Calculated properties

Within r2SCAN, Hf2S3 (R-3, rhombohedral) is found to have a ΔHf of -1.72 eV/atom.
Within r2SCAN, Cs2LiCuF6 (P-3m1) is found to have a splitting between the top valence band and the next same-spin band of 0.00 eV and an absolute energy difference between the majority- and minority-spin VBMs of 0.51 eV.
La2ZnO2 (I4/mmm, tetragonal) was studied in r2SCAN, where its Zn quadrupolar coupling magnitude equals 33.3 MHz, its highest pure quadrupole resonance frequency of zinc equals 9.99 MHz, its main component Vzz of the EFG tensor at O equals 0.58 ×10²¹ V/m², its asymmetry parameter of the electric field gradient at O equals 0.00, its O quadrupolar coupling magnitude equals 0.362 MHz and its highest pure quadrupole resonance frequency of oxygen equals 0.109 MHz.
C15H19ClN2Pd (P-1, triclinic) was studied in r²SCAN+rVV10 shifted to the HSE06 gap, where its refractive index (589 nm, 36° from c) equals 1.75, its refractive index at 589 nm in a direction 42° from the b axis equals 1.80 and its n(589 nm) at 46° from the a axis equals 1.95.
BaZnSn2Se6 (C2/c) was studied in r²SCAN+rVV10, where its minimum Sn–Se interatomic distance equals 2.49 Å, its minimum Zn–Se interatomic distance equals 2.50 Å and its minimum Ba–Se interatomic distance equals 3.24 Å.
RbY(NH2)4 (C2/c) was studied in r2SCAN, where its energy offset between the first and second valence bands equals 0.00 eV.
Within r²SCAN shifted to the HSE06 gap, TiNF (titanium nitride fluoride) (P4/nmm, tetragonal) is found to have a long-wavelength refractive index of 2.63, a high-frequency dielectric constant ε∞ of 6.92, a n at 589 nm of 3.15, a double refraction at long wavelengths of 0.788, a birefringence at 589 nm of 1.403 and an E_onset (direct absorption, α = 1/μm) of 2.24 eV.
Within r²SCAN+rVV10, Y2Sc4Se9 (P-3c1) is found to have a minimum Sc–Se interatomic distance of 2.68 Å and a minimum Y–Se interatomic distance of 2.80 Å.
Er2Co3Ga9 (Cmcm, orthorhombic) was studied in r2SCAN, where its average volume per atom equals 15.2 Å3/atom.
Within r2SCAN, Zr2VRh (P4/mmm, tetragonal) is found to have a Fermi-level DOS projected onto Zr 4d orbitals (per eV per Zr atom) of 0.96, a Fermi-level DOS projected onto V 3d orbitals (per eV per V atom) of 0.82 and a Fermi-level DOS projected onto Rh 4d orbitals (per eV per Rh atom) of 0.43.
Within r2SCAN, MnFeSi2 (Fm-3m, cubic) is found to have a shear modulus G of 135 GPa, a Young's modulus of elasticity of 345 GPa, a Poisson's ratio ν of 0.28, a ρ of 6.70 g cm⁻³, an incompressibility K of 262 GPa and an AU of 0.00.
Within r2SCAN, SrZnCr2O8 (R-3) is found to have a ΔHf of -2.11 eV/atom.
KUH2Br8 (P-1, triclinic) was studied in HSE06, where its computed smallest direct gap equals 2.95 eV.
Na3UI2Br6 (C2/m, monoclinic) was studied in r²SCAN+U, where its effective density of states in the valence band at 300 K equals 1.4e+21 cm⁻³, its splitting between the top valence band and the next same-spin band equals 0.00 eV and its absolute energy difference between the majority- and minority-spin VBMs equals 0.00 eV.
Within r2SCAN, MgTi2Ir2 (P4/mbm, tetragonal) is found to have a C_abs/V of a small sphere in water (400–700 nm) of 11 μm²/μm³ and a C_abs/V of a small sphere in water (700–1350 nm) of 5.6 μm²/μm³.
PuBr2F (P6_3/mmc, hexagonal) was studied in HSE06, where its computed smallest direct gap equals 3.25 eV.
KPdPaSe3 (Cmcm, orthorhombic) was studied in r²SCAN+rVV10, where its average QTAIM charge of K equals 0.82 e, its average QTAIM charge of Pd equals -0.19 e, its average QTAIM charge of Pa equals 2.08 e and its average QTAIM charge of Se equals -0.90 e.
Within r²SCAN+rVV10, K3SeF (Pm-3m, cubic) is found to have a ⟨V_Bader⟩(K) of 20.8 Å3, a ⟨V_Bader⟩(Se) of 51.8 Å3 and a ⟨V_Bader⟩(F) of 15.0 Å3.
Within r²SCAN+rVV10 shifted to the HSE06 gap, Na4Ca2SnP4 (Cc) is found to have a long-wavelength refractive index of 2.58, a high-frequency dielectric constant ε∞ of 6.64, a n at 589 nm of 2.89, a double refraction at long wavelengths of 0.063, a birefringence at 589 nm of 0.079 and an E_onset (direct absorption, α = 1/μm) of 1.86 eV.
ZrTaAl2 (Pnma, orthorhombic) was studied in r2SCAN, where its bandgap calculated with spin–orbit coupling (SOC) equals 0.00 eV.
Ti5CrGa2 (P-4m2, tetragonal) was studied in r2SCAN, where its Drude plasma energy ħΩ_p equals 1.80 eV, its Fermi velocity vF (rms) equals 1.48 ×10⁵ m/s, its product of resistivity and mean free path equals 25.1 ×10⁻¹⁶ Ω m², its lowest plasma frequency ωp equals 1.59 eV, its largest intraband plasma frequency equals 1.90 eV and its resistivity–mean free path product along the best axis equals 24.1 ×10⁻¹⁶ Ω m².
Within r²SCAN+U, tavorite lithium vanadium fluorophosphate is found to have a bulk modulus K of 88 GPa.
TlInZrCl6 (P-31c, trigonal) was studied in r²SCAN+rVV10, where its average volume per atom equals 31.4 Å3/atom.
Within r2SCAN, BiIrS (P21/c) is found to have a S quadrupolar coupling magnitude of 4.79 MHz and a highest pure quadrupole resonance frequency of sulfur of 2.45 MHz.